Ca4MgTe2S3 [R-3m]
functional: r²SCAN+rVV10
K$_0$: 56 GPa

Ba2FeTaO6 [Fm-3m]
functional: r²SCAN+U
atomic volume: 13.4 Å³ per atom

Pd$_2$(SeO$_3$)(TeO$_3$) [Pm]
functional: r²SCAN+rVV10
formation energy from the elements: -0.78 eV per atom

ZrTa2C3 [P63/mmc]
functional: r²SCAN
formation energy from the elements: -0.75 eV per atom